Simulation summary

Calculations on Ti2GaTlS6 (space group Pmm2, No. 25) with PBE0 yield a theoretical min. direct gap of 2.119 eV.